Computed values

ordered Al₀.₇₅In₀.₂₅P (P-43m), +1% biaxial strain in the (001) plane, other dimensions held by DFT-PBEsol -> lowest optical-branch frequency at the BZ center (negative for an imaginary mode) 94.37 cm^-1
InGaO3 (R-3c) by MACE-MPA-0 (machine-learned potential) -> formation energy -1.8 eV atom⁻¹